DFT results

| Crystal | Space group | Theory | Remark | E_AFM − EFM (RPA) [meV per magnetic atom] |
|---|---|---|---|---|
| rhombohedral AlCr7O12 | R-3, no. 148 | the RPA on the spins' coupling (on r2SCAN+U's orbitals) | - | -54 |
| MnFe2O4 | Imma | the RPA on the spins' coupling (on r2SCAN+U's orbitals) | - | -270 |
| Ni14O13F2 | R-3m | the RPA on the spins' coupling (on r2SCAN+U's orbitals) | - | -106 |
| triclinic CuSe4S2Br2 | P-1, no. 2 | the RPA on the spins' coupling (on r2SCAN+U's orbitals) | too small to rank the orders | -1 |
| tetragonal manganese selenide | P4/nmm, no. 129 | the RPA on the spins' coupling (on r2SCAN+U's orbitals) | - | -298 |
| infinite-layer CaCuO2 | - | the RPA on the spins' coupling (on r2SCAN+U's orbitals) | - | -257 |
| SrCrO2 | P4/mmm | the RPA on the spins' coupling (on r2SCAN+U's orbitals) | - | -244 |